Relaxed structures from a DFT study of interstitial H in amorphous Sn-Zn oxide (Sn:Zn = 1:1)

They can include metastable forms and reference structures, such as a clean host or a free molecule. Learned potentials proposed many of the starting structures, and made any amorphous part.

A periodic cell (HO93Sn31Zn31, charge -1), relaxed in r2SCAN:
156
Lattice="12.4206 0 0 0 12.4206 0 0 0 12.4206" pbc="T T T"
O 3.293 2.071 0.109
Zn 6.474 11.105 0.146
Zn 11.381 6.853 0.156
Sn 2.684 5.565 0.293
Zn 12.303 9.945 0.303
O 11.125 11.477 0.318
O 1.212 4.12 0.404
Zn 8.544 8.535 0.385
O 8.445 10.596 0.392
O 4.646 6.289 0.461
O 3.016 9.135 0.604
Zn 2.82 11.2 0.593
O 11.208 2.274 1.083
Sn 12.256 0.504 1.191
O 11.349 5.212 1.25
Sn 5.427 4.644 1.398
O 8.168 5.388 1.438
O 9.91 7.553 1.572
O 6.872 8.195 1.629
O 1.19 11.452 1.637
O 8.318 1.039 1.719
O 1.86 6.693 1.744
Zn 9.311 2.608 1.866
O 3.358 4.343 1.92
Zn 6.423 1.208 1.983
Sn 0.009 3.677 1.958
O 3.72 0.194 2.144
O 11.908 9.341 2.12
O 6.416 11.37 2.06
O 1.156 1.935 2.156
Sn 3.216 2.156 2.198
O 5.259 2.737 2.205
Zn 8.598 11.587 2.223
Sn 2.808 8.373 2.414
Sn 9.866 5.645 2.489
Zn 7.1 6.672 2.888
O 11.489 12.341 3.021
Zn 6.908 9.391 3.147
O 10.025 3.727 3.206
O 5.868 5.236 3.19
Sn 10.575 8.462 3.299
O 8.954 9.735 3.325
O 3.841 9.967 3.339
Sn 0.296 10.736 3.324
Zn 2.569 5.544 3.41
Sn 4.949 11.662 3.422
O 0.705 4.459 3.593
O 3.765 7.135 3.605
O 11.319 6.658 3.729
O 1.522 9.084 3.846
O 8.613 5.957 4.047
O 5.663 1.021 4.122
Zn 5.714 3.538 4.165
O 2.846 2.251 4.307
O 8.755 12.21 4.288
O 7.487 2.901 4.454
O 6.766 7.854 4.547
O 6.315 10.659 4.515
O 11.308 9.857 4.638
Zn 10.513 0.535 4.658
O 1.423 11.644 4.709
Zn 1.158 1.145 4.87
Sn 8.903 4.174 5.005
Zn 4.891 7.554 5.034
Zn 7.427 1.016 5.104
O 11.777 1.783 5.235
Sn 12.415 5.574 5.21
Sn 2.793 10.126 5.18
O 2.082 5.56 5.327
Sn 9.165 10.392 5.288
Zn 4.255 1.341 5.485
O 4.068 11.721 5.493
O 4.452 4.025 5.593
O 10.75 4.593 5.638
O 9.496 8.243 5.604
Sn 2.421 3.683 6.099
Sn 7.726 7.326 6.245
O 4.394 9.177 6.152
Zn 12.275 9.194 6.167
O 10.297 11.701 6.297
O 9.182 2.752 6.52
O 12.221 7.179 6.455
O 7.675 9.913 6.526
Sn 5.783 10.768 6.459
O 8.183 5.349 6.628
O 1.864 1.749 6.666
O 0.498 4.021 6.675
O 5.699 6.755 6.722
O 1.666 9.473 6.661
O 6.657 0.193 6.803
Sn 11.243 2.854 6.851
Sn 5.055 4.935 7.337
O 4.345 1.502 7.414
Zn 10.404 7.737 7.364
O 6.412 3.502 7.584
Zn 1.162 7.375 7.847
O 11.213 9.561 7.79
O 3.213 4.182 7.902
O 3.048 6.955 7.945
Zn 4.418 8.271 8.021
Sn 8.381 3.875 8.145
O 8.319 7.871 8.149
Sn 2.629 0.705 8.176
O 11.034 1.204 8.183
Sn 10.963 11.546 8.174
O 10.461 4.167 8.328
Sn 6.132 1.47 8.367
O 5.856 9.822 8.351
Zn 1.849 10.231 8.443
Zn 7.953 9.805 8.485
O 3.495 11.325 8.457
O 0.898 12.011 8.485
O 7.976 2.014 8.911
O 0.868 5.757 9.072
O 10.75 7.018 9.133
O 9.062 11.191 9.159
O 4.947 5.623 9.273
O 0.993 8.741 9.328
Sn 2.865 5.584 9.415
Zn 9.665 1.413 9.532
Sn 11.503 5.186 9.708
O 5.718 12.415 9.738
O 7.844 4.823 9.843
Zn 11.517 8.813 9.909
O 3.639 9.006 9.888
O 2.687 1.47 10.023
O 5.345 2.523 9.984
Zn 8.921 7.379 9.999
Sn 4.827 10.6 9.996
O 11.449 11.094 10.093
H 10.017 2.914 10.164
Zn 5.863 4.331 10.316
O 12.36 3.498 10.534
Zn 0.684 12.052 10.496
O 3.006 4.292 10.99
O 9.785 9.001 11.027
O 2.494 6.768 11.118
Sn 2.019 8.699 11.121
O 9.404 0.602 11.247
Sn 4.601 1.152 11.215
Sn 9.716 11.055 11.242
Sn 1.679 2.747 11.324
O 10.281 5.666 11.302
O 5.998 9.651 11.397
O 1.447 10.586 11.512
Zn 10.777 2.689 11.581
O 7.739 7.05 11.556
O 4.017 11.683 11.584
O 0.555 1.094 11.778
O 0.067 8.197 11.829
Sn 8.321 5.059 11.863
Zn 7.966 1.52 12.093
O 6.403 4.205 12.161
Zn 5.908 7.851 12.299
O 6.214 0.797 12.394
O 8.957 3.201 12.384

A periodic cell (HO93Sn31Zn31, charge -1), relaxed in HSE06:
156
Lattice="12.4206 0 0 0 12.4206 0 0 0 12.4206" pbc="T T T"
O 3.317 2.095 0.117
Zn 6.486 11.105 0.144
Zn 11.389 6.834 0.155
Sn 2.675 5.589 0.282
Zn 12.297 9.95 0.29
O 11.143 11.507 0.279
O 1.216 4.141 0.388
Zn 8.563 8.52 0.398
O 8.457 10.587 0.399
O 4.626 6.29 0.451
O 2.983 9.137 0.611
Zn 2.804 11.196 0.567
O 11.23 2.292 1.094
Sn 12.268 0.517 1.178
O 11.366 5.207 1.283
Sn 5.382 4.646 1.383
O 8.235 5.407 1.436
O 9.94 7.549 1.584
O 6.881 8.179 1.612
O 1.193 11.48 1.637
O 8.295 1.059 1.736
O 1.863 6.705 1.736
Zn 9.316 2.618 1.863
Sn 0.048 3.684 1.947
O 3.341 4.351 1.904
Zn 6.394 1.215 1.995
O 3.744 0.204 2.146
O 1.174 1.952 2.129
O 11.913 9.365 2.109
O 6.41 11.327 2.067
Sn 3.222 2.152 2.203
O 5.241 2.758 2.209
Zn 8.562 11.598 2.228
Sn 2.799 8.381 2.414
Sn 9.895 5.646 2.521
Zn 7.127 6.655 2.871
O 11.501 12.346 3.002
O 5.869 5.241 3.149
Zn 6.898 9.378 3.134
O 9.998 3.729 3.224
Sn 10.6 8.475 3.283
O 8.955 9.699 3.329
O 3.831 9.974 3.34
Sn 0.3 10.749 3.31
Zn 2.552 5.556 3.404
Sn 4.948 11.652 3.423
O 0.683 4.472 3.589
O 3.74 7.152 3.611
O 11.31 6.674 3.756
O 1.523 9.103 3.828
O 5.662 1.004 4.108
O 8.62 5.943 4.061
Zn 5.717 3.57 4.159
O 2.849 2.258 4.29
O 8.742 12.181 4.279
O 7.471 2.91 4.5
O 6.77 7.838 4.541
O 6.296 10.644 4.517
O 11.314 9.855 4.618
Zn 10.522 0.479 4.658
O 1.426 11.641 4.691
Zn 1.176 1.136 4.908
Sn 8.91 4.162 5.008
Zn 4.894 7.556 5.032
Zn 7.415 1.002 5.1
Sn 12.411 5.559 5.226
Sn 2.786 10.133 5.169
O 11.777 1.725 5.276
O 2.064 5.534 5.328
Sn 9.109 10.355 5.271
Zn 4.25 1.339 5.495
O 4.066 11.717 5.484
O 4.452 4.005 5.613
O 10.762 4.571 5.635
O 9.472 8.245 5.623
Sn 2.427 3.682 6.108
O 4.377 9.181 6.144
Sn 7.724 7.286 6.225
Zn 12.262 9.2 6.165
O 10.241 11.64 6.284
O 9.195 2.756 6.517
O 12.223 7.17 6.455
O 7.637 9.906 6.519
Sn 5.762 10.769 6.455
O 8.216 5.334 6.632
O 1.655 9.508 6.65
O 1.957 1.744 6.659
O 0.496 3.973 6.665
O 5.715 6.7 6.684
O 6.643 0.179 6.809
Sn 11.235 2.826 6.849
Sn 5.058 4.92 7.344
O 4.388 1.512 7.439
Zn 10.393 7.734 7.365
O 6.421 3.515 7.62
O 11.201 9.558 7.796
O 3.208 4.208 7.898
Zn 1.16 7.386 7.856
O 3.047 6.967 7.963
Zn 4.369 8.32 8.032
Sn 8.392 3.869 8.142
O 8.294 7.833 8.129
Sn 2.685 0.726 8.212
O 10.987 1.15 8.165
Sn 10.797 11.509 8.176
O 10.477 4.136 8.329
O 5.821 9.822 8.345
Sn 6.162 1.46 8.387
Zn 1.823 10.288 8.429
O 3.532 11.333 8.441
Zn 7.878 9.747 8.474
O 0.981 12.089 8.539
O 8.01 2.006 8.872
O 0.874 5.761 9.072
O 10.74 6.995 9.136
O 9.002 11.109 9.165
O 4.944 5.607 9.268
O 0.99 8.769 9.319
Sn 2.87 5.595 9.416
Zn 9.699 1.452 9.579
Sn 11.518 5.174 9.685
O 5.725 12.417 9.75
O 7.884 4.805 9.853
Zn 11.515 8.804 9.901
O 3.623 9.037 9.906
O 2.756 1.54 10.03
O 5.419 2.508 10.02
Zn 8.916 7.365 9.981
Sn 4.814 10.62 9.995
O 11.407 11.132 10.055
H 10.037 2.939 10.192
Zn 5.897 4.333 10.312
O 12.4 3.515 10.529
Zn 0.645 12.069 10.491
O 3 4.32 10.993
O 9.8 9.002 11.031
O 2.487 6.785 11.109
Sn 2.002 8.709 11.109
O 9.318 0.548 11.209
Sn 4.611 1.161 11.225
Sn 9.707 11.04 11.245
Sn 1.708 2.759 11.33
O 10.33 5.596 11.307
O 5.981 9.666 11.388
O 7.769 7.039 11.55
O 1.421 10.583 11.502
Zn 10.812 2.815 11.62
O 3.992 11.707 11.559
O 0.596 1.111 11.787
O 0.067 8.19 11.819
Sn 8.34 5.06 11.875
Zn 7.966 1.509 12.117
O 6.414 4.258 12.18
Zn 5.916 7.857 12.291
O 6.2 0.788 12.415
O 8.951 3.203 12.392

A periodic cell (HO93Sn31Zn31, charge -1), relaxed in r2SCAN:
156
Lattice="12.4206 0 0 0 12.4206 0 0 0 12.4206" pbc="T T T"
Zn 11.633 6.644 0.024
O 11.297 11.472 0.007
O 3.339 2.159 0.139
Zn 6.618 11.194 0.191
Sn 2.612 5.603 0.3
O 1.153 4.132 0.38
Zn 5.186 8.306 0.396
Zn 12.167 9.797 0.432
O 4.538 6.312 0.526
O 8.524 10.534 0.489
Zn 8.279 8.478 0.623
Zn 2.765 11.164 0.574
O 3.282 9.108 0.653
O 11.256 2.236 0.827
Sn 12.31 0.498 1.107
Zn 9.312 2.764 1.404
Sn 5.385 4.658 1.377
O 8.552 4.753 1.4
O 11.456 5.355 1.355
O 1.098 11.328 1.649
Zn 6.72 1.306 1.833
O 1.844 6.734 1.773
O 6.612 8.298 1.812
O 3.346 4.327 1.943
Sn 12.314 3.625 1.975
O 1.127 1.921 2.147
O 5.336 2.702 2.104
O 9.348 7.483 2.059
O 6.48 11.645 2.106
O 3.65 0.227 2.173
O 8.635 1.135 2.211
Sn 3.204 2.19 2.212
O 11.501 9.395 2.249
Zn 8.644 11.571 2.416
Sn 2.766 8.428 2.458
Sn 9.945 5.558 2.599
O 11.332 12.372 2.814
O 10.417 3.521 3.028
Zn 7.085 6.729 3.02
O 5.943 5.202 3.142
Sn 0.081 10.763 3.342
Zn 2.543 5.561 3.39
Zn 6.881 9.424 3.444
O 3.829 10.035 3.358
Sn 4.946 11.791 3.443
O 0.735 4.478 3.556
O 3.738 7.168 3.614
Sn 10.281 8.451 3.569
O 8.815 9.914 3.61
O 11.284 6.686 3.814
O 1.42 9.157 3.8
Zn 10.21 1.203 3.868
O 8.553 5.757 4.014
Zn 5.775 3.433 4.076
O 5.607 1.164 4.221
O 2.775 2.318 4.322
O 7.561 2.865 4.494
O 6.246 10.819 4.638
O 1.308 11.705 4.617
O 6.702 7.821 4.651
O 8.936 12.306 4.699
O 11.174 9.989 4.799
Zn 1.055 1.184 4.893
Zn 7.363 0.949 5.119
Zn 4.795 7.594 5.079
Sn 2.712 10.243 5.117
O 11.615 1.705 5.182
Sn 8.78 4.21 5.214
Sn 0.011 5.571 5.16
O 2.115 5.583 5.327
O 3.963 11.833 5.438
Zn 4.185 1.417 5.529
O 9.386 8.081 5.54
O 4.535 3.992 5.566
O 10.7 4.594 5.643
Sn 9.267 10.464 5.713
Sn 2.442 3.701 6.047
O 4.319 9.241 6.148
Zn 12.24 9.291 6.293
O 12.264 7.191 6.407
Sn 7.605 7.451 6.431
H 9.393 0.335 6.583
O 9.139 2.746 6.643
O 0.496 4.021 6.592
O 7.568 9.809 6.624
Sn 5.606 10.838 6.604
O 1.92 1.731 6.696
O 1.649 9.579 6.651
Sn 11.242 2.873 6.806
O 8.11 5.401 6.758
O 5.594 6.772 6.779
O 6.637 0.178 6.912
Zn 10.4 7.508 7.207
O 9.556 11.988 7.159
Sn 5.123 4.864 7.314
O 4.429 1.714 7.443
O 10.63 9.512 7.4
O 6.506 3.456 7.649
Sn 11.914 11.997 7.586
O 3.228 4.26 7.842
Zn 1.087 7.357 7.879
Zn 4.469 8.238 7.988
O 2.983 7.095 8.075
O 3.836 11.421 8.139
Sn 2.836 0.795 8.238
O 11.262 1.419 8.189
Sn 8.432 3.844 8.28
O 8.209 7.839 8.315
Sn 6.175 1.5 8.416
Zn 2.148 10.209 8.419
O 10.448 4.027 8.453
O 5.772 9.705 8.465
Zn 7.842 9.716 8.666
O 1.323 12.031 8.812
Zn 9.413 0.39 9.002
O 10.746 6.882 8.979
O 8.078 1.902 9.081
O 0.917 5.718 9.091
O 4.975 5.61 9.232
O 0.773 8.84 9.22
Zn 11.288 9.317 9.312
Sn 2.917 5.605 9.409
O 11.249 11.363 9.545
Sn 11.561 5.127 9.658
O 8.331 11.162 9.741
O 5.65 0.07 9.776
O 3.382 9.301 9.807
O 7.866 4.883 9.863
O 2.929 1.698 10.016
O 5.63 2.568 10.146
Zn 9.174 7.46 10.075
Sn 4.84 10.653 10.065
O 12.321 3.327 10.434
Zn 5.906 4.461 10.387
Zn 0.417 11.876 10.599
O 10.115 9.108 10.857
O 9.641 0.695 11.002
O 2.983 4.348 11.005
Sn 1.823 8.682 10.99
O 2.56 6.843 11.086
Zn 7.881 1.668 11.172
Zn 10.839 2.28 11.231
Sn 9.682 11.052 11.246
Sn 4.656 1.228 11.293
Sn 1.693 2.75 11.32
O 10.49 5.569 11.288
O 5.861 9.735 11.575
O 1.37 10.499 11.59
O 3.952 11.786 11.594
O 8.171 7.054 11.7
O 0.752 1.002 11.751
O 9.066 3.103 11.792
Sn 8.491 5.058 11.833
O 0.25 8.099 12.119
O 6.494 4.391 12.197
O 6.465 0.859 12.284

A periodic cell (HO93Sn31Zn31, charge -1), relaxed in HSE06:
156
Lattice="12.4206 0 0 0 12.4206 0 0 0 12.4206" pbc="T T T"
Zn 11.617 6.636 0
O 3.345 2.164 0.141
Zn 6.615 11.197 0.17
Sn 2.608 5.617 0.299
O 1.159 4.144 0.382
Zn 5.187 8.325 0.402
Zn 12.181 9.792 0.431
O 4.528 6.294 0.517
O 8.522 10.535 0.472
Zn 2.764 11.118 0.546
Zn 8.285 8.457 0.63
O 3.328 9.127 0.722
O 11.272 2.228 0.838
Sn 12.329 0.501 1.108
Zn 9.325 2.762 1.433
Sn 5.366 4.65 1.368
O 8.585 4.77 1.392
O 11.478 5.379 1.361
O 1.105 11.33 1.637
Zn 6.705 1.298 1.827
O 1.875 6.754 1.771
O 6.623 8.291 1.815
O 3.343 4.323 1.935
Sn 12.316 3.637 1.964
O 1.137 1.941 2.13
O 5.326 2.709 2.105
O 9.371 7.49 2.069
O 6.464 11.64 2.1
O 3.661 0.251 2.21
O 8.624 1.128 2.227
Sn 3.203 2.197 2.215
O 11.521 9.393 2.254
Zn 8.609 11.559 2.396
Sn 2.789 8.432 2.487
Sn 9.964 5.566 2.596
O 11.371 12.364 2.811
O 10.445 3.553 3.006
Zn 7.087 6.717 3.031
O 5.941 5.197 3.116
Sn 0.103 10.757 3.332
Zn 2.541 5.564 3.384
O 3.837 10.052 3.391
O 0.727 4.494 3.539
Zn 6.897 9.406 3.466
Sn 4.952 11.799 3.453
O 3.733 7.174 3.644
Sn 10.294 8.457 3.566
O 8.828 9.911 3.618
O 11.277 6.692 3.827
O 1.441 9.173 3.796
Zn 10.227 1.123 3.9
O 8.566 5.744 4
Zn 5.777 3.445 4.076
O 5.613 1.158 4.234
O 2.776 2.338 4.325
O 7.558 2.887 4.521
O 6.244 10.817 4.633
O 1.317 11.703 4.605
O 6.706 7.804 4.673
O 8.938 12.284 4.742
O 11.181 9.984 4.785
Zn 1.062 1.181 4.909
Zn 7.37 0.957 5.131
Sn 0.009 5.553 5.146
Zn 4.799 7.594 5.107
Sn 2.723 10.263 5.12
O 11.616 1.704 5.184
Sn 8.777 4.229 5.223
O 2.101 5.563 5.32
Zn 4.184 1.417 5.542
O 9.375 8.077 5.537
O 3.979 11.83 5.463
O 4.532 3.991 5.587
O 10.7 4.586 5.629
Sn 9.284 10.432 5.729
Sn 2.443 3.703 6.045
O 4.325 9.255 6.159
Zn 12.254 9.286 6.274
O 12.275 7.171 6.387
Sn 7.605 7.449 6.445
H 9.39 0.281 6.573
O 9.136 2.767 6.641
O 0.489 4 6.564
O 1.66 9.597 6.636
O 7.569 9.81 6.616
Sn 5.625 10.836 6.589
O 1.952 1.737 6.695
Sn 11.23 2.875 6.789
O 8.128 5.411 6.762
O 5.602 6.753 6.796
O 6.616 0.178 6.926
Zn 10.42 7.482 7.184
O 9.561 11.955 7.164
Sn 5.11 4.857 7.328
O 10.626 9.489 7.364
O 4.431 1.722 7.464
Sn 11.921 12.018 7.583
O 6.501 3.47 7.671
O 3.211 4.277 7.835
Zn 1.085 7.325 7.866
Zn 4.448 8.257 7.992
O 2.978 7.089 8.1
O 11.255 1.427 8.159
O 3.804 11.454 8.18
Sn 2.834 0.822 8.26
Sn 8.431 3.834 8.278
O 8.173 7.85 8.32
Sn 6.167 1.5 8.429
O 10.446 4.011 8.445
Zn 2.125 10.251 8.402
O 5.748 9.747 8.453
Zn 7.807 9.731 8.672
O 1.31 12.076 8.818
Zn 9.405 0.374 9.001
O 10.726 6.835 8.956
O 8.068 1.897 9.068
O 0.91 5.711 9.111
O 4.957 5.582 9.239
O 0.741 8.842 9.17
Zn 11.258 9.357 9.274
Sn 2.91 5.598 9.417
O 11.248 11.382 9.535
Sn 11.556 5.103 9.645
O 5.64 0.077 9.782
O 3.352 9.312 9.789
O 8.338 11.159 9.755
O 7.885 4.855 9.871
O 2.925 1.725 10.025
Sn 4.799 10.676 10.049
Zn 9.177 7.454 10.056
O 5.631 2.56 10.159
O 12.325 3.322 10.446
Zn 5.926 4.454 10.391
Zn 0.417 11.877 10.609
O 10.111 9.124 10.828
Sn 1.767 8.658 10.913
O 9.638 0.688 11.002
O 2.958 4.362 11.013
O 2.553 6.854 11.084
Zn 7.88 1.662 11.169
Sn 9.688 11.054 11.247
Sn 4.648 1.232 11.294
Zn 10.832 2.281 11.254
Sn 1.691 2.757 11.337
O 10.502 5.53 11.274
O 5.824 9.759 11.55
O 1.369 10.461 11.571
O 3.924 11.805 11.572
O 8.209 7.036 11.698
O 0.765 1.007 11.763
O 9.056 3.091 11.816
Sn 8.503 5.046 11.836
O 0.236 8.091 12.083
O 6.502 4.416 12.211
O 6.448 0.86 12.281
O 11.31 11.476 12.419

A periodic cell (O93Sn31Zn31), relaxed in r2SCAN:
155
Lattice="12.4206 0 0 0 12.4206 0 0 0 12.4206" pbc="T T T"
Zn 11.699 6.66 0.048
O 3.327 2.101 0.137
Zn 6.59 11.201 0.157
O 11.229 11.443 0.17
Sn 2.645 5.529 0.335
Zn 5.265 8.25 0.334
O 1.166 4.091 0.387
O 4.576 6.264 0.513
Zn 12.207 9.823 0.503
O 8.51 10.563 0.467
Zn 8.362 8.486 0.579
O 3.298 9.041 0.646
Zn 2.819 11.227 0.661
O 11.283 2.229 0.821
Sn 12.298 0.477 1.135
Zn 9.346 2.783 1.368
Sn 5.428 4.629 1.379
O 8.592 4.763 1.405
O 11.504 5.371 1.384
O 1.102 11.292 1.681
Zn 6.737 1.334 1.79
O 1.876 6.709 1.787
O 6.66 8.268 1.768
Sn 12.331 3.608 1.979
O 3.365 4.305 1.967
O 8.644 1.159 2.103
O 5.335 2.684 2.121
O 9.368 7.489 2.107
O 6.476 11.677 2.056
O 3.632 0.203 2.204
O 1.139 1.893 2.168
Sn 3.208 2.177 2.22
O 11.56 9.363 2.331
Zn 8.661 11.614 2.275
Sn 2.791 8.393 2.488
Sn 9.984 5.556 2.618
O 11.372 12.393 2.88
O 10.437 3.491 3.025
Zn 7.157 6.707 2.981
O 5.984 5.202 3.136
O 3.85 10.039 3.345
Zn 2.533 5.535 3.44
Zn 6.905 9.394 3.352
Sn 0.105 10.775 3.402
Sn 4.993 11.798 3.424
O 8.851 9.934 3.544
O 0.741 4.442 3.576
Sn 10.317 8.441 3.626
O 3.745 7.142 3.667
Zn 10.223 1.278 3.844
O 11.305 6.662 3.875
O 1.453 9.139 3.853
Zn 5.746 3.457 4.104
O 8.605 5.767 4.052
O 5.606 1.151 4.251
O 2.784 2.291 4.337
O 7.544 2.907 4.497
O 8.857 0.01 4.557
O 6.791 7.812 4.623
O 6.312 10.79 4.558
O 1.323 11.678 4.722
Zn 1.059 1.189 4.849
O 11.186 10.036 4.873
Zn 4.883 7.56 5.079
Sn 2.781 10.214 5.143
Zn 7.372 1.064 5.207
O 11.622 1.628 5.207
Sn 8.793 4.202 5.24
Sn 12.414 5.482 5.214
O 2.083 5.529 5.378
Zn 4.164 1.375 5.523
Sn 9.145 10.674 5.479
O 4.041 11.774 5.525
O 4.515 4.013 5.587
O 9.504 8.172 5.634
O 10.714 4.474 5.651
Sn 2.434 3.662 6.112
Zn 12.414 9.044 6.061
O 4.401 9.208 6.138
Sn 7.704 7.433 6.393
O 12.273 7.102 6.474
O 7.609 9.819 6.545
Sn 5.725 10.784 6.521
O 1.862 1.697 6.688
O 9.108 2.711 6.675
O 0.469 3.931 6.652
O 1.73 9.521 6.655
Sn 11.223 2.726 6.845
O 8.169 5.402 6.787
O 5.689 6.781 6.794
O 6.672 0.171 6.93
O 9.715 11.637 7.13
Sn 5.113 4.895 7.331
Zn 10.471 7.711 7.348
O 4.345 1.593 7.436
O 6.481 3.457 7.628
O 11.415 9.557 7.697
O 3.254 4.199 7.892
Zn 1.139 7.306 7.927
O 3.046 7.008 8.037
Zn 4.488 8.236 8.018
Sn 11.533 11.58 7.958
Sn 2.698 0.707 8.205
O 11.146 1.166 8.178
O 8.404 7.921 8.245
Sn 8.42 3.829 8.287
Sn 6.085 1.514 8.409
O 5.808 9.779 8.408
O 3.621 11.356 8.42
O 10.463 3.943 8.489
Zn 2.123 10.057 8.475
O 1.058 11.888 8.515
Zn 7.887 9.777 8.578
Zn 9.181 0.408 8.813
O 7.983 1.916 9.109
O 0.938 5.652 9.088
O 10.829 6.941 9.084
O 4.995 5.611 9.26
Sn 2.934 5.569 9.443
O 1.004 8.707 9.396
Sn 11.581 5.087 9.672
O 8.419 11.17 9.68
O 5.666 0.057 9.77
Zn 11.539 8.937 9.753
O 7.876 4.889 9.858
O 3.585 9.106 9.906
O 11.363 11.128 9.897
O 2.786 1.506 10.023
O 5.443 2.591 10.072
Zn 9.121 7.454 10.092
Sn 4.86 10.634 10.072
O 12.341 3.272 10.412
Zn 5.912 4.434 10.407
Zn 0.613 11.864 10.588
O 9.676 0.675 10.908
O 3.004 4.272 11.009
O 10.034 9.036 10.994
O 2.522 6.746 11.142
Zn 7.95 1.623 11.196
Zn 10.871 2.214 11.204
Sn 2.039 8.671 11.184
Sn 9.726 11.052 11.247
Sn 4.656 1.2 11.277
Sn 1.688 2.708 11.321
O 10.541 5.554 11.315
O 5.936 9.699 11.546
O 1.524 10.536 11.609
O 8.141 7.012 11.709
O 4.077 11.742 11.692
O 0.722 0.966 11.764
O 9.113 3.094 11.764
Sn 8.526 5.036 11.83
O 0.258 8.168 12.096
O 6.482 0.897 12.245
O 6.537 4.314 12.203
